α-cristobalite SiO2(101) with a single-silanol density of 4.9 nm⁻², band of the Hf-Cl stretch of Cl bonded to Hf (mixed with the Hf-O stretch of OH bonded to Hf and Sn; one mode per cell) at the reacting site after the step Sn-O-H* + HfCl4 → Sn-O-HfCl3* + HCl (earlier: SnCl4 binds at O-H and loses Cl as HCl, then H2O replaces the grafted group's Cl with OH, releasing HCl (three times)), supercell cross-section 1.6 nm² by PBEsol (remark: not checked against measurements; the product may have lower forms; less sure, as it couples to atoms that were held) => infrared intensity I⊥ (per cell, field perpendicular to the surface plane) 33 km/mol